First-principles data

With r²SCAN+rVV10 shifted to the HSE06 gap, we obtain for BaSrAuP in F-43m an α_dir(589 nm) of 51 per μm and a theoretical maximum power conversion efficiency of a 0.5 μm thick solar cell from direct absorption of 21.6 %.
With r2SCAN, we obtain for LaScIn6 in P4/mmm an occupation n_5d per La atom of 2.5, a barycentre of the filled part of the La 5d band referenced to the Fermi energy of -2.20 eV, an occupation n_4f per La atom of 0.1, a barycentre of the filled part of the La 4f band referenced to the Fermi energy of -1.12 eV, an occupation n_3d per Sc atom of 2.0 and a barycentre of the filled part of the Sc 3d band referenced to the Fermi energy of -1.56 eV.
Calculations on the 121Sb Mössbauer spectrum of GaRuSbO6 in P4_2nm with r2SCAN yield a Sb Mössbauer shift δ (w.r.t. InSb) of 7.14 mm/s, a Sb quadrupole coupling constant of -2.59 mm/s, an electric field gradient Vzz at Sb of 5.90 ×10²¹ V/m² and an asymmetry parameter of the electric field gradient at Sb of 0.31.
With r²SCAN+rVV10, we obtain for LiTl4Np3Te8 in R-3m a computed Eg (with SOC) of 0.00 eV.
Calculations on Sr4PtAu3 in Pmm2 with r2SCAN yield an unscreened free-carrier plasma energy ħω_p of 3.84 eV, an unscreened plasma energy (minimum over polarisation directions) of 2.89 eV, a position of the lowest plasmon resonance of 7.31 eV, an opaque-surface solar absorptance α_sol of 50 %, a daylight transmission at 10 nm thickness of 44 % and a width of the hyperbolic frequency range of 0.00 eV.
With r²SCAN shifted to the HSE06 gap, we obtain for Cu2ZrSeS2 in C2/m a n∞ of 3.00, a high-frequency dielectric constant of 9.01, a n(589 nm) of 3.46, a long-wavelength birefringence of 0.180, a birefringence at 589 nm of 0.569 and a lowest photon energy with direct absorption coefficient α_dir ≥ 1 μm⁻¹ of 1.54 eV.
With r2SCAN, we obtain for La3RuC3 in Cmcm a perceptual lightness L* of 71, a CIE a* of -3, a CIE b* of -5 and a colour coordinate C* (CIELAB) of 6.
With r2SCAN, we obtain for YRhIn5 in P4/mmm an elastic constant C11 of 141 GPa, an elastic constant C12 of 40.4 GPa, an elastic constant C13 of 53.9 GPa, an elastic constant C33 of 135 GPa, an elastic constant C44 of 37.3 GPa and an elastic constant C66 of 35.3 GPa.
Calculations on CuNbO3Cl in P-1 with r2SCAN yield an electron DOS mass mde of 9.3 m_0, a 300 K effective density of conduction-band states NC of 7.1e+20 per cm³, an energy offset of the next same-spin conduction band of 1.78 eV, a mh of 4.6 m_0, a hole DOS effective mass of 7.8 m_0 and a VB effective density of states at 300 K of 5.4e+20 per cm³.
With r²SCAN+U shifted to the HSE06 gap, we obtain for Na3Sc3VO8 in R-3m a n∞ of 1.88, a high-frequency dielectric constant of 3.55, a n(589 nm) of 1.93, a long-wavelength birefringence of 0.156, a birefringence at 589 nm of 0.170 and a V-number of 28.
With r2SCAN, we obtain for Hf3NbZn2 in P4/mmm a total DOS at the Fermi energy calculated with SOC of 0.92 per eV per atom and an atomisation energy per atom including spin-orbit effects of 4.70 eV atom⁻¹.
Calculations on SmMgTl in P-62m with r2SCAN (remark: metallic, and in good metals electrons carry most of the heat) yield a B/G ratio of 1.38, a longitudinal elastic wave velocity (vl) of 3.77 km/s, a transverse wave speed cT of 2.29 km/s, an average elastic wave velocity vm of 2.53 km/s, a Debye characteristic temperature of 253 K and a minimum lattice thermal conductivity of 0.53 W/m·K.
With r²SCAN+U, we obtain for Li3V(HPO4)(PO4)(OH) in C2/m an electron DOS mass mde of 16 m_0, a 300 K effective density of conduction-band states NC of 1.7e+21 per cm³, an energy offset of the next same-spin conduction band of 0.00 eV, a spin splitting between the conduction band edges of 1.26 eV, a mh of 19 m_0 and a hole DOS effective mass of 13 m_0.
With r2SCAN, we obtain for C14 ScRu2 an unscreened free-carrier plasma energy ħω_p of 4.06 eV, an unscreened plasma energy (minimum over polarisation directions) of 3.66 eV, a position of the lowest plasmon resonance of 9.98 eV, a plasmonic quality factor −ε1/ε2 at 633 nm of 0.30, an opaque-surface solar absorptance α_sol of 34 % and a daylight transmission at 10 nm thickness of 13 %.
With r²SCAN shifted to the HSE06 gap, we obtain for K2ZrGe2O6 in C2/m a lowest photon energy with direct absorption coefficient α_dir ≥ 1 μm⁻¹ of 5.07 eV, a computed optical absorption onset relative to Eg of 0.26 eV, a lowest photon energy with direct absorption coefficient α_dir ≥ 10 μm⁻¹ of 5.64 eV, an α_dir(589 nm) of 0.00 per μm and a theoretical maximum power conversion efficiency of a 0.5 μm thick solar cell from direct absorption of 0.0 %.
With r2SCAN, we obtain for Sr2Zn3Al4Si in P-4m2 an average volume of strontium atoms by Bader partitioning of 19.0 Å³, an average volume of zinc atoms by Bader partitioning of 24.8 Å³, an average volume of aluminum atoms by Bader partitioning of 15.7 Å³ and an average volume of silicon atoms by Bader partitioning of 29.1 Å³.